crystal; space group; method; mass density [g/cm^3]; energy above the lowest-energy combination of other phases [meV/atom]; E_coh [eV/atom]
orthorhombic nickel chromate; Cmcm; r2SCAN+rVV10; 4.35; -90; 5.03